Compound; Space group; System; Method; Remark; Result
AlTiPt6; P4/mmm; -; r2SCAN+SOC; -; density of states within about 0.2 eV of the Fermi level 0.472 states/eV per atom
WC-type BRu; -; (10-10) biaxial strain, ε = +2%; r²SCAN; -; "density of states within about 0.2 eV of the Fermi level 0.268 states/eV per atom; mean Fermi velocity 6.803 10⁵ m/s; energy relative to the unstrained cell 17.17 meV/atom; mean in-plane stress, positive in tension 13.19 GPa"
CaSc2Rh3; P4/mmm; on the lattice of CaSc2Pt3; HSE12s; -; density of states within about 0.2 eV of the Fermi level 0.339 states/eV per atom
intermetallic SrMgAgSn2; I-4m2, No. 119; -3% uniaxial deformation along [001]; r2SCAN+D3(BJ)+SOC; -; "density of states within about 0.2 eV of the Fermi level 0.213 states/eV per atom; uniaxial stress, positive in tension -2.476 GPa"
intermetallic AuAg4In; P3m1, No. 156; -; HSE06; doubtful; density of states within about 0.2 eV of the Fermi level 0.227 states/eV per atom
HfMnRuRh; F-43m; -; GGA-PBEsol; -; "density of states within about 0.2 eV of the Fermi level 0.692 states/eV per atom; mean Fermi velocity 2.392 10⁵ m/s; spin polarisation near the Fermi level 70.03 %; shear modulus (Hill average) 81.03 GPa; Young's modulus (Hill average) 214.5 GPa; elastic constant C11 287.5 GPa"
SrZrRh2; P4/mmm; -; GGA-PBEsol; -; "density of states within about 0.2 eV of the Fermi level 0.436 states/eV per atom; mean Fermi velocity 4.728 10⁵ m/s; shear modulus (Hill average) 39.22 GPa; Young's modulus (Hill average) 104.3 GPa; elastic constant C11 169.3 GPa; elastic constant C12 76.84 GPa"
beta-Ta2H; C222; -; HSE06; -; "density of states within about 0.2 eV of the Fermi level 0.372 states/eV per atom; mean Fermi velocity 6.449 10⁵ m/s"